We ran transition-state theory on optB88-vdW//r2SCAN+rVV10 on the reaction aniline → aniline* (which only swaps a proton with the surface) on amorphous HfO2 surface with an OH density of 6.7 nm⁻² (in-plane cell area 1.19 nm², pressure of the gas 10 Pa) (remark: r2SCAN+rVV10 missed its lab check on sticking probabilities; one patch of a glass that a learned potential made; other bonds change too; the saddle may be that of another motion; the step only swaps a proton, and leaves the molecule whole; with estimated vibrations) and found that its log10 of the rate constant of the reverse reaction in s⁻¹ at 250 °C is 1.7.
We ran transition-state theory on r2SCAN+rVV10 on the reaction HfCp2Cl2 → C10H9Cl2Hf* + H* (by C-H scission; HfCp2Cl2 = dichlorobis(cyclopentadienyl)hafnium) on Ru (0001), bare (in-plane cell area 1.01 nm², pressure of the gas 10 Pa) (remark: this method missed its lab check on sticking probabilities; a higher saddle may lie on the way; a lower path may exist; other bonds change too; with estimated vibrations) and found that its log10 of the rate constant of the reverse reaction in s⁻¹ at 250 °C is 8.7 and its log10 of the reaction probability at 250 °C is 0.0.